* loss of neutral CO from FeH(CO)<sub>2</sub>⁻ to form FeH(CO)⁻ in the gas phase: ωB97M-V//ωB97X-D3(BJ) (remark: not checked against measurements; unsure, as CCSD(T) disagrees; spin-contaminated) dissociation energy at 0 K 1.30 eV
* the gas-phase dissociation AlMe2Et⁻ → AlMeEt⁻ + CH3: ωB97M-V//ωB97X-D3(BJ) (remark: not checked against measurements; the ion is at best metastable) dissociation energy at 0 K 2.47 eV